When the ZrS₂/Al₂Se₃ heterobilayer with polar α-In₂Se₃-type Al₂Se₃ (1×1 on 1×1 cells, the polar layer strained to fit, as the polar layer's dipole switches from away from ZrS2 to toward it) is calculated with r2SCAN+rVV10 (remark: not checked against measurements; rough, as the gap is nearly or fully closed), the ΔE is -0.34 meV/Å², the variation of the out-of-plane electrostatic potential step Δφ (upper vacuum minus lower vacuum) is 3.418 V, the change in valence band offset (ZrS₂ VBM minus polar-layer VBM) is -1.420 eV, the CBO change (ZrS₂ minus polar layer) is -1.458 eV and the relative electrostatic potential shift ΔV_avg (ZrS₂ atomic-site average minus polar-layer atomic-site average) is 1.448 V.